Simulation summary

Compound  Symmetry  Case  Theory  Remark  Result
amorphous InGaZnO4 with a low mass density of 5.24 g cm⁻³  -  O atom (bonded to 3 In; 3.71 Å from the defect) at an O vacancy (charge 0; the missing O was bonded to 1 In, 1 Ga and 1 Zn; nearest metals Zn at 1.6 Å, Ga at 1.8 Å, In at 2.5 Å, Zn at 2.6 Å and In at 3.1 Å)  HSE06 on r2SCAN geometries  such values missed their lab check; a learned potential made the glass  NQCC C_Q for ¹⁷O 4.95 MHz
P-substituted SnO2 (P42/mnm, Sn-site dopant fraction x = 4.17%, N_P = 1.1×10²¹ cm⁻³)  -  without spin-orbit coupling, periodic arrangement of neutral dopant atoms, undoped bulk r2SCAN cell dimensions  r²SCAN  not checked against measurements  v_doped/v_undoped (band velocity at the Fermi surface, supercell folding corrected) 1; spectral weight of the unfolded band at the Fermi surface 95 %; P character of the band at the Fermi surface 2.6 %; replaced-atom character of the undoped band at the Fermi surface 2.2 %
alpha-cobalt  -  germanium at a substitutional site (GeCo)  PBEsol  the same calculation in RPBE missed its lab check  lowest eigenvalue of the elastic dipole tensor (positive for lattice expansion) 2.6 eV; intermediate eigenvalue of the elastic dipole tensor (positive for lattice expansion) 2.6 eV; elastic dipole tensor, max. principal value (> 0 for expansion) 3.1 eV
a free-standing (001) film of 2 cation layers cut from antipolar orthorhombic (Pbca) Hf0.5Zr0.5O2  -  indexed on a 10.0 × 5.2 × 5.1 Å cell, Hf and Zr in alternate planes, bare  r2SCAN+rVV10  not checked against measurements; the film left that phase as it relaxed, and what it became depends on the search  cation interlayer distance d_1,2, counted from the higher-vacuum-level face 2.618 Å
amorphous Si3N4 with 4.3×10¹⁴ cm⁻² NH2 and 4.3×10¹⁴ cm⁻² NH  -  reaction Ru(tmm)(CO)3 → Ru(tmm)(CO)2* + CO (Ru(tmm)(CO)3 = tricarbonyl(trimethylenemethane)ruthenium) at a full inhibitor layer of dichlorodimethylsilane (bound by SiMe2Cl2 + H* → SiC2H6Cl* + HCl; 2.6 per nm²), less one molecule per cell,, surface cell area 1.16 nm², p = 10 Pa  transition-state theory on ωB97M-V//r2SCAN+rVV10  not checked against measurements; an unconfirmed saddle; its edge-sharing tetrahedra may be unusually reactive; one patch of a glass that a learned potential made; the slab has a lower form; with estimated vibrations  base-10 logarithm of the per-site net rate in s⁻¹ at 150 °C, assuming no competing reactions -13.8; base-10 logarithm of the per-site net rate in s⁻¹ at 250 °C, assuming no competing reactions -11.2; base-10 logarithm of the per-site net rate in s⁻¹ at 350 °C, assuming no competing reactions -9.4
rhombohedral LAO  -  oxygen vacancy (VO), charge 0, atom: O with 2 Al at 1.90 to 1.92 Å and 4 La at 2.55 to 2.80 Å, 2.7 Å from the defect  r2SCAN ΔSCF  such values missed their lab check  O 1s core-electron binding energy shift (ΔCEBE) relative to the pristine lattice 0.02 eV; initial-state O 1s binding-energy shift with respect to the pristine crystal 0.17 eV; final-state relaxation contribution to the O 1s BE shift from the perfect-lattice value -0.15 eV
the reaction cyclo[C(C(CH2)2)CH(O)CHC(CH2)CHCH]* → cyclo[C(C(CH2)2)CH(O)CHC(CH)CHCH]* + H* on Ru(0001)  -  -  optB88-vdW//rev-vdW-DF2  the same calculation in rev-vdW-DF2 missed its lab check  activation barrier relative to the adsorbed reactant 1.12 eV
a-InGaO (In:Ga = 1:2)  -  O atom (bonded to 1 In and 2 Ga; 3.08 Å from the defect) at an O vacancy holding one H (charge -1; as H on metal; the missing O was bonded to 2 In and 2 Ga; nearest metals Ga at 1.9 Å, Ga at 2.4 Å, In at 2.5 Å, In at 2.6 Å and In at 2.7 Å)  LAK on r2SCAN geometries  such values missed their lab check; a learned potential made the glass; metals trap two of the electrons, and in HSE06 such forms are almost never as stable as charge +1  NQCC C_Q for ¹⁷O 4.02 MHz
gaseous [FeI2]2  -  -  ωB97M(2)//PBE0-D3(BJ)  a ground state's spin is unsure  energy of the nonet relative to the singlet 15.5 kJ/mol
gas-phase reaction AlMe2(StBu) → AlMe2(SH) + Me2C=CH2  -  -  CCSD(T)//PBE0-D3(BJ)  not checked against measurements  reaction enthalpy at 298 K 63.8 kJ mol⁻¹
the reaction Al(CH3)2Cl* → Al(CH3)2* + Cl* on Al-terminated RuAl(100)  -  -  harmonic transition-state theory on RPBE//rev-vdW-DF2  -  log10(k1/s⁻¹), forward step, T = 200 °C 8.2; log10(k1/s⁻¹), forward step, T = 300 °C 9.1; log10(k1/s⁻¹), forward step, T = 400 °C 9.7; log10 of the reverse rate constant in s⁻¹ at 300 °C, per site at unit coverages 11.1; log₁₀ of the surface reaction probability per collision from the gas phase at 300 °C -2.3
PdTeI  P4_2/mmc  r2SCAN-optimized geometry  PBEsol + Boltzmann transport with a constant relaxation time  the same calculation in r2SCAN missed its lab check on Hall coefficients for a constant mean free path; without dispersion, so weakly bound layers or chains may lie too far apart; so anisotropic that a polycrystal's value can lie far from the mean  ordinary RH at 295 K (H ∥ a, low-field limit, negative if electron-like) -1.07 ×10⁻¹⁰ m³/C; ordinary weak-field Hall coefficient at 295 K with the field along the c axis (negative for electron-like carriers) -80.6 ×10⁻¹⁰ m³/C; direction-averaged initial slope dρ_H/dB of the ordinary Hall resistivity at 295 K (negative if electron-like) -27.6 ×10⁻¹⁰ m³/C